First-principles data

formula; symmetry; theory; result
tetragonal KCoTeCl; No. 129; r2SCAN+rVV10; "largest atomic moment 2.11 μB; magnetisation 0.00 T; lead of parallel spins over the best other order -137 meV per magnetic atom"
Bi2ONF; Pnma; r2SCAN+D4; volume 17.1 Å³ per atom
hexagonal ordered NaI0.5Cl1.5; No. 194; DFT (r2SCAN); "density 2.76 g/cm³; energy above competing phases 29 meV/atom; cohesive energy 2.65 eV/atom"
cubic MgPdPtAg; No. 216; DFT (r2SCAN); bulk modulus 138 GPa
cubic Lu7Ni8Zn14; No. 225; DFT (r2SCAN); magnetic moment 0.00 μB per atom
orthorhombic ZrCl3; No. 62; r2SCAN+D4; magnetic moment 0.00 μB per atom
rhombohedral Rb2Sn2O3; No. 166; the Wannier-Mott model (on r2SCAN's masses and permittivity); calculated binding energy of the exciton that the optical gap counts 0.10 eV
rhombohedral Ga3VO7; No. 160; DFT (r2SCAN); "density 4.73 g/cm³; energy above competing phases 22 meV/atom; cohesive energy 5.21 eV/atom"
tetragonal CsBaPoF; No. 129; DFT (r2SCAN); "density 5.77 g/cm³; energy above competing phases 194 meV/atom; cohesive energy 3.71 eV/atom"
colquiriite-type LiSrCrF6; -; r2SCAN+U; formation energy -3.51 eV per atom
Na3MoO3N; Pmn21; DFT (r2SCAN); "density 3.00 g/cm³; energy above competing phases -37 meV/atom; cohesive energy 4.49 eV/atom"
tetragonal Bi3O4Br; No. 123; r2SCAN+rVV10; "density 8.97 g/cm³; energy above competing phases -8 meV/atom; cohesive energy 3.92 eV/atom"
rhombohedral Hg2NiWO6; No. 146; r2SCAN+U; magnetic moment 0.10 μB per atom
NaFe(CN2)2; Pnnm; DFT (r2SCAN); formation energy -0.17 eV per atom
cubic TlTcO3; No. 227; DFT (PBEsol); formation energy -1.26 eV per atom
ZnAl4TcS8; Cm; r2SCAN+rVV10; magnetic moment 0.00 μB per atom